hexagonal lanthanum oxide (space group P-3m1, trigonal), zirconium-on-lanthanum substitution paired with a strontium-on-lanthanum substitution
functional: HSE06
remark: shallow levels aren't counted
lower limit of the stable charge-state range: -2 e

HZO (space group Pc, monoclinic), scandium-on-hafnium substitution paired with a lanthanum-on-hafnium substitution, modeled as an ordered alloy
functional: HSE06
remark: shallow levels aren't counted
lower limit of the stable charge-state range: -2 e

4H-silicon carbide, vacant silicon site paired with a germanium-on-silicon substitution
functional: HSE06
remark: Ge_Si–v_Si can rearrange into a lower defect; shallow levels aren't counted
lower limit of the stable charge-state range: -3 e

IGZO (space group P2/m, monoclinic), nitrogen-on-oxygen substitution paired with a nitrogen-on-oxygen substitution, modeled as an ordered alloy
functional: HSE06
remark: shallow levels aren't counted
lower limit of the stable charge-state range: -2 e

α-Al2O3 (space group R-3c), C on O's site next to interstitial Cu
functional: HSE06
remark: the host may rearrange around C_O–Cu_i(-3); a level of C_O–Cu_i may be missing; shallow levels aren't counted
lower limit of the stable charge-state range: -3 e

C-type yttrium oxide, germanium-on-yttrium substitution
functional: HSE06
remark: some electrons of Ge_Y(-3) may be the host's own; shallow levels aren't counted
lower limit of the stable charge-state range: -3 e

monoclinic hafnium oxide (space group P21/c, monoclinic), niobium-on-hafnium substitution paired with a calcium-on-hafnium substitution
functional: HSE06
remark: shallow levels aren't counted
lower limit of the stable charge-state range: -3 e

gallium nitride, lithium-on-gallium substitution paired with a carbon-on-nitrogen substitution
functional: HSE06
remark: C_N–Li_Ga can rearrange into a lower defect; shallow levels aren't counted
lower limit of the stable charge-state range: -2 e

hafnium silicate (space group I41/amd, tetragonal), silicon–oxygen divacancy
functional: HSE06
remark: the host may rearrange around v_O–v_Si(-4); v_O–v_Si(-4) may not be converged; v_O–v_Si can rearrange into a lower defect; shallow levels aren't counted
lower limit of the stable charge-state range: -4 e

monoclinic ZrO2 (space group P21/c), Ca on Zr's site next to Sc on Zr's site
functional: HSE06
remark: shallow levels aren't counted
lower limit of the stable charge-state range: -3 e

β-Ga2O3 (space group C2/m), C on O's site next to N on O's site
functional: HSE06
remark: shallow levels aren't counted
lower limit of the stable charge-state range: -1 e

zinc-blende SiGe (space group F-43m, cubic), hydrogen in an interstitial position paired with a tin-on-germanium substitution, modeled as an ordered alloy
functional: HSE06
remark: shallow levels aren't counted
lower limit of the stable charge-state range: -1 e